First-principles data

According to PET-MAD-S 1.6 (machine-learned potential), monoclinic As1 Mo1 N1 [No. 12] has a lowest ω_opt(Γ) (< 0 if imaginary) of 101.0 1/cm.
At the PET-OMAD-S (machine-learned potential) level, K2MgCdP2 [P-4m2] shows a lowest ω_opt(Γ) (< 0 if imaginary) of 96.66 1/cm, a directionally averaged lattice thermal conductivity κL at 300 K of 2.445 W/m·K, a phonon thermal conductivity κph in the plane normal to c at 300 K of 3.141 W/m·K, a c-axis component of the lattice thermal conductivity tensor at 300 K of 1.052 W/m·K and a mean phonon thermal conductivity κph at 300 K, excluding phonon-isotope scattering of 2.468 W/m·K.
According to DFT-r2SCAN, trigonal Pb3 S2 Se4 Sn3 [No. 164] (+0.75% [11̄00] uniaxial strain) has a lowest ω_opt(Γ) (< 0 if imaginary) of -46.80 1/cm.
According to MACE-MPA-0+D3(BJ) (machine-learned potential), orthorhombic K2 Pt1 Sb2 [No. 63] has a lowest ω_opt(Γ) (< 0 if imaginary) of 37.29 1/cm.